The (010) surface of InGaN2 (space group R-3m) (9.5 Å film) was studied in DFT (LDA), where its work function equals 5.1 eV.